Relaxed structures from a DFT study of the etch step CF4(g) → CF3 (near the surface, with no covalent bond to it) + F (on 3 Co) (CF4 breaking its C-F bond) on bare Co(0001)

They can include metastable forms and reference structures, such as a clean host or a free molecule. Learned potentials proposed many of the starting structures, and made any amorphous part.

A slab (CCo64F4, net moment 114.6 μB), relaxed in r2SCAN+rVV10 with the first 32 atoms held:
69
Lattice="9.8533 0 0 -4.9267 8.5332 0 0 0 22.5" pbc="T T F"
Co 0 1.422 6
Co 2.463 1.422 6
Co 4.927 1.422 6
Co 7.39 1.422 6
Co -1.232 3.555 6
Co 1.232 3.555 6
Co 3.695 3.555 6
Co 6.158 3.555 6
Co -2.463 5.689 6
Co 0 5.689 6
Co 2.463 5.689 6
Co 4.927 5.689 6
Co -3.695 7.822 6
Co -1.232 7.822 6
Co 1.232 7.822 6
Co 3.695 7.822 6
Co 1.232 0.711 8.001
Co 3.695 0.711 8.001
Co 6.158 0.711 8.001
Co 8.622 0.711 8.001
Co 0 2.844 8.001
Co 2.463 2.844 8.001
Co 4.927 2.844 8.001
Co 7.39 2.844 8.001
Co -1.232 4.978 8.001
Co 1.232 4.978 8.001
Co 3.695 4.978 8.001
Co 6.158 4.978 8.001
Co -2.463 7.111 8.001
Co 0 7.111 8.001
Co 2.463 7.111 8.001
Co 4.927 7.111 8.001
Co -0.005 1.425 10.065
Co 2.458 1.425 10.063
Co 4.922 1.425 10.063
Co 7.385 1.425 10.063
Co -1.237 3.559 10.063
Co 1.226 3.559 10.063
Co 3.69 3.559 10.063
Co 6.153 3.559 10.063
Co -2.469 5.692 10.063
Co -0.005 5.692 10.063
Co 2.458 5.692 10.063
Co 4.921 5.692 10.063
Co -3.7 7.825 10.063
Co -1.237 7.825 10.063
Co 1.226 7.825 10.063
Co 3.69 7.825 10.063
Co 1.23 0.712 11.988
Co 3.692 0.714 11.988
Co 6.153 0.713 11.988
Co 8.616 0.713 11.989
Co -0.004 2.849 11.988
Co 2.461 2.848 11.986
Co 4.923 2.847 11.989
Co 7.384 2.848 11.986
Co -1.236 4.981 11.988
Co 1.229 4.981 11.987
Co 3.691 4.98 11.99
Co 6.154 4.98 11.989
Co -2.467 7.112 11.988
Co -0.004 7.113 11.989
Co 2.459 7.112 11.988
Co 4.923 7.112 11.986
F 1.054 0.773 15.228
F 8.744 0.843 15.215
F 0.033 2.681 15.224
C -0.01 1.432 15.664
F -0.018 1.431 16.986

A slab (CCo64F4, net moment 114.6 μB), relaxed in r2SCAN+rVV10 with the first 32 atoms held:
69
Lattice="9.8533 0 0 -4.9267 8.5332 0 0 0 22.5" pbc="T T F"
Co 0 1.422 6
Co 2.463 1.422 6
Co 4.927 1.422 6
Co 7.39 1.422 6
Co -1.232 3.555 6
Co 1.232 3.555 6
Co 3.695 3.555 6
Co 6.158 3.555 6
Co -2.463 5.689 6
Co 0 5.689 6
Co 2.463 5.689 6
Co 4.927 5.689 6
Co -3.695 7.822 6
Co -1.232 7.822 6
Co 1.232 7.822 6
Co 3.695 7.822 6
Co 1.232 0.711 8.001
Co 3.695 0.711 8.001
Co 6.158 0.711 8.001
Co 8.622 0.711 8.001
Co 0 2.844 8.001
Co 2.463 2.844 8.001
Co 4.927 2.844 8.001
Co 7.39 2.844 8.001
Co -1.232 4.978 8.001
Co 1.232 4.978 8.001
Co 3.695 4.978 8.001
Co 6.158 4.978 8.001
Co -2.463 7.111 8.001
Co 0 7.111 8.001
Co 2.463 7.111 8.001
Co 4.927 7.111 8.001
Co -0.004 1.425 10.064
Co 2.459 1.425 10.065
Co 4.922 1.425 10.063
Co 7.386 1.425 10.063
Co -1.236 3.559 10.063
Co 1.227 3.559 10.062
Co 3.69 3.559 10.063
Co 6.154 3.559 10.063
Co -2.468 5.691 10.063
Co -0.005 5.692 10.063
Co 2.459 5.692 10.063
Co 4.922 5.691 10.063
Co -3.7 7.826 10.063
Co -1.236 7.825 10.063
Co 1.227 7.825 10.063
Co 3.69 7.825 10.064
Co 1.227 0.712 11.989
Co 3.694 0.712 11.988
Co 6.156 0.713 11.988
Co 8.618 0.714 11.987
Co -0.005 2.848 11.987
Co 2.461 2.849 11.987
Co 4.925 2.848 11.986
Co 7.387 2.847 11.989
Co -1.236 4.98 11.99
Co 1.227 4.981 11.987
Co 3.692 4.981 11.987
Co 6.155 4.98 11.99
Co -2.467 7.11 11.985
Co -0.004 7.112 11.988
Co 2.46 7.113 11.989
Co 4.923 7.112 11.987
F 3.531 0.75 15.248
F 1.37 0.871 15.217
F 2.556 2.682 15.246
C 2.479 1.432 15.679
F 2.459 1.422 17
